According to r2SCAN, Fe3MnW2 [P6_3/mmc] has an elastic constant C11 of 466 GPa, an elastic constant C12 of 136 GPa, an elastic constant C13 of 120 GPa, an elastic constant C33 of 353 GPa and an elastic constant C44 of 96.5 GPa. At the r2SCAN level, Ti2MgC [P6_3/mmc] shows an elastic constant C11 of 243 GPa, an elastic constant C12 of 75.5 GPa, an elastic constant C13 of 27.9 GPa, an elastic constant C33 of 195 GPa and an elastic constant C44 of 14.2 GPa. According to r2SCAN, Au2Cu8Ni [C2/m] has an elastic constant C46 of -0.8 GPa. According to r2SCAN, Sr2PdZn3Ga4 [P-4m2] has an elastic constant C11 of 108 GPa, an elastic constant C12 of 22.1 GPa, an elastic constant C13 of 54.2 GPa, an elastic constant C33 of 93.9 GPa, an elastic constant C44 of 31.3 GPa and an elastic constant C66 of 25.4 GPa. At the r2SCAN+rVV10 level, C18H28FeN14O2Se2 [P-1] shows an elastic constant C45 of 4.5 GPa, an elastic constant C46 of 0.8 GPa and an elastic constant C56 of -3.2 GPa. According to r2SCAN, Au8Pd3 [C2/m] has an elastic constant C11 of 216 GPa, an elastic constant C12 of 145 GPa, an elastic constant C13 of 132 GPa, an elastic constant C22 of 192 GPa, an elastic constant C23 of 149 GPa and an elastic constant C33 of 207 GPa. At the r2SCAN+U level, chrysoberyl-type Cr2BeO4 shows an elastic constant C44 of 138 GPa, an elastic constant C55 of 140 GPa and an elastic constant C66 of 124 GPa. At the r2SCAN level, TbPdGa2 [Cmcm] shows an elastic constant C44 of 60.8 GPa, an elastic constant C55 of 80.6 GPa and an elastic constant C66 of 42.1 GPa. According to r2SCAN+U, ZnNiTiO4 [Imma] has an elastic constant C44 of 88.3 GPa, an elastic constant C55 of 80.2 GPa and an elastic constant C66 of 49.6 GPa. At the r2SCAN level, Ca6Cu2Sn7 [C2/m] shows an elastic constant C11 of 82.7 GPa, an elastic constant C12 of 31.6 GPa, an elastic constant C13 of 29.4 GPa, an elastic constant C22 of 81.5 GPa, an elastic constant C23 of 26.7 GPa and an elastic constant C33 of 97.9 GPa. According to r2SCAN, AgBi2Se3F [P21/m] has an elastic constant C44 of 14.9 GPa, an elastic constant C55 of 21.5 GPa, an elastic constant C66 of 12.7 GPa, an elastic constant C15 of -0.3 GPa, an elastic constant C25 of -5.7 GPa and an elastic constant C35 of 1.6 GPa. According to r2SCAN, RhMgGe2 [Cmcm] has an elastic constant C11 of 150 GPa, an elastic constant C12 of 77.2 GPa, an elastic constant C13 of 94.0 GPa, an elastic constant C22 of 194 GPa, an elastic constant C23 of 53.7 GPa and an elastic constant C33 of 175 GPa. According to r2SCAN+rVV10, C26H31NO3 [P1] has an elastic constant C11 of 20.2 GPa, an elastic constant C12 of 8.4 GPa, an elastic constant C13 of 5.7 GPa, an elastic constant C22 of 21.0 GPa, an elastic constant C23 of 11.7 GPa and an elastic constant C33 of 25.5 GPa. At the r2SCAN level, ScLaO2Te [Cmcm] (remark: elastically unstable) shows an elastic constant C44 of 0.6 GPa, an elastic constant C55 of 64.6 GPa and an elastic constant C66 of -9.7 GPa. At the r2SCAN+rVV10 level, AgYBaTe3 [P2_1/m] shows an elastic constant C44 of 20.6 GPa, an elastic constant C55 of 15.3 GPa, an elastic constant C66 of 34.5 GPa, an elastic constant C15 of -4.2 GPa, an elastic constant C25 of -1.3 GPa and an elastic constant C35 of 1.1 GPa. At the r2SCAN+rVV10 level, C12H14Cl2N2Sn [P2_1/c] shows an elastic constant C46 of -1.5 GPa.